DFT results

uraninite (uranium dioxide) | r2SCAN | U spin moment 1.66 μB [expt.: ordered moment = 1.78 μB (fluorite, single crystal, for U, 5 K, neutron diffraction)]
tetragonal triuranium silicide | optB88-vdW | U spin moment 0.00 μB
alpha-uranium disilicide | r2SCAN | U spin moment 2.15 μB